non-crystalline Al2O3 with 7.2 surface OH groups per square nanometer, reaction O-H* + MoOF4 → O-MoOF3* + HF at a full inhibitor layer of acetylacetone (enol) (bound by Hacac + OH* → C5H7O2* + H2O; 3.6 per nm²), less one molecule per cell,, simulation cell cross-section 1.11 nm²
functional: rev-vdW-DF2//r²SCAN+rVV10
remark: not checked against measurements; one patch of a glass that a learned potential made; the slab has a lower form; the top may be a constrained point on the way into the layer
transition-state level, with the zero of energy at the separated reactants: -0.32 eV
shift of the transition-state energy by the inhibitor, inhibited less uninhibited surface, each at its best site: 0.71 eV

amorphous SiO2 with 4.1 F per nm², etch step (*O)SiF3 + HF(g) + NH3(g) → *OH + NH3(g) + SiF4(g) (HF breaking the last Si-O back bond, with NH3 as the proton's relay; once the site has reacted with 1 HF), at the Si that starts bonded to F at 1.56, F at 1.57, F at 1.57 and O at 1.61 Å, whose 1.61 Å bond breaks, 1.45 nm² cell
functional: r²SCAN+rVV10
remark: this method missed its lab check on barriers; a barrierless path may exist; a higher saddle may lie on the way; one patch of a glass that a learned potential made; one site of one small amorphous model; the saddle covers only a later part of the step; the surface is metastable, as it has a lower form
transition-state energy minus the sum of the isolated reactant energies: -1.26 eV

amorphous Si3N4 film surface with NH2 and NH site densities of 4.3 and 4.3 nm⁻², respectively, reaction [C4H8O]* + Ru(chd)(CO)3 → [C4H8O]Ru(chd)(CO)2* + CO (Ru(chd)(CO)3 = tricarbonyl(1,3-cyclohexadiene)ruthenium) at a full inhibitor layer of butanal (bound by butanal → C4H8O*; 0.9 per nm²), simulation cell cross-section 1.16 nm²
functional: optB88-vdW//r²SCAN+rVV10
remark: not checked against measurements; a structure isn't fully relaxed; from a constrained structure, not a true saddle; its edge-sharing tetrahedra may be unusually reactive; one patch of a glass that a learned potential made; the slab has a lower form
transition-state level, with the zero of energy at the separated reactants: 2.92 eV
reaction barrier from the adsorbed state: 3.91 eV

clean ruthenium (0001) surface, reaction MoCl5 → MoCl4* + Cl* at a full inhibitor layer of aniline (bound by aniline → C6H6N* + ½ H2; 1.9 per nm²), less one molecule per cell,, simulation cell cross-section 1.57 nm²
functional: r²SCAN+rVV10
remark: not checked against measurements; an unconfirmed saddle; other bonds change too
transition-state level, with the zero of energy at the separated reactants: -6.01 eV
reaction barrier from the adsorbed state: 0.18 eV
shift of the transition-state energy by the inhibitor, inhibited less uninhibited surface, each at its best site: -0.19 eV

bare W(110), reaction [S]* + Mo(PhEt)2 → [S]Mo(PhEt)* + PhEt (Mo(PhEt)2 = bis(ethylbenzene)molybdenum) at a full inhibitor layer of butanethiol (bound by BuSH → C4H9* + S* + ½ H2; 2.7 per nm²), 1.48 nm² cell
functional: optB88-vdW//r²SCAN+rVV10
remark: not checked against measurements; a structure isn't fully relaxed; from a constrained structure, not a true saddle
transition-state level, with the zero of energy at the separated reactants: 1.22 eV

clean copper (111) surface, reaction [C5H4N]* + Hf(MeCp)2Me(OMe) → Me* + [C5H4N]Hf(MeCp)2(OMe)* (Hf(MeCp)2Me(OMe) = methoxo(methyl)bis(methylcyclopentadienyl)hafnium) at a full inhibitor layer of pyridine (bound by pyridine → C5H4N* + ½ H2; 4.7 per nm²), less one molecule per cell,, simulation cell cross-section 1.48 nm²
functional: optB88-vdW//r²SCAN+rVV10
remark: not checked against measurements; from a constrained structure, not a true saddle
transition-state level, with the zero of energy at the separated reactants: 1.38 eV
reaction barrier from the adsorbed state: 2.60 eV

clean TiN(100), reaction Mo(MeCp)(CO)2(NO) → O* + C8H7MoNO2* (Mo(MeCp)(CO)2(NO) = dicarbonyl(methylcyclopentadienyl)(nitrosyl)molybdenum) at a full inhibitor layer of bis(dimethylamino)dimethylsilane (bound by SiMe2(NMe2)2 → SiC4H12N* + C2H6N*; 1.1 per nm²), simulation cell cross-section 1.78 nm²
functional: optB88-vdW//r²SCAN+rVV10
remark: not checked against measurements; its electronic state is in doubt; the top may be a constrained point on the way into the layer
transition-state level, with the zero of energy at the separated reactants: -0.27 eV
shift of the transition-state energy by the inhibitor, inhibited less uninhibited surface, each at its best site: 1.84 eV

amorphous HfO2 with 6.7 OH per nm², reaction Mo(C6H6)2 → Mo(C6H6)* + C6H6, 1.19 nm² cell
functional: HSE06-D3(BJ)//r²SCAN+rVV10
remark: r2SCAN+rVV10 missed its lab check on barriers; a lower path may exist; a structure isn't fully relaxed; one patch of a glass that a learned potential made; the saddle covers only part of the step; the saddle may be that of another motion
transition-state level, with the zero of energy at the separated reactants: 0.45 eV